DFT results

According to r2SCAN+rVV10, ZrP$_{2}$ [Pnma] has a net magnetization of 0.00 Bohr magnetons per atom.
At the r2SCAN+rVV10 level, CsPdSi [C2/m] shows a net magnetization of 0.00 Bohr magnetons per atom.
According to r²SCAN, LuFe$_{4}$Ge$_{2}$ [Pnnm] has a net magnetization of 1.37 Bohr magnetons per atom.
According to r²SCAN, Rb$_{2}$SiF$_{6}$ [Fm$\bar{3}$m] has a net magnetization of 0.00 Bohr magnetons per atom.
At the r²SCAN level, CsCl-type IrGa [Pm-3m] shows a net magnetization of 0.00 Bohr magnetons per atom.
At the r2SCAN+rVV10 level, CsHg [R$\bar{3}$m] shows a net magnetization of 0.00 Bohr magnetons per atom.
At the r²SCAN level, CoIrGa2 [Fm-3m] shows a net magnetization of 0.00 Bohr magnetons per atom.
According to HSE06+D3, ZnPo [F$\bar{4}$3m] has a net magnetization of 0.00 Bohr magnetons per atom.
At the HSE06+D3 level, ThNBr [P4/nmm] shows a net magnetization of 0.00 Bohr magnetons per atom.
According to r²SCAN, SrSmThAl$_{6}$ [P6mm] (remark: 4f moments left out) has a net magnetization of 0.00 Bohr magnetons per atom.
According to r2SCAN+rVV10, Tl$_{2}$SeO$_{3}$ [P$\bar{3}$m1] has a net magnetization of 0.00 Bohr magnetons per atom.
According to r2SCAN+rVV10, CsRh$_{2}$As$_{2}$ [I4/mmm] has a net magnetization of 0.00 Bohr magnetons per atom.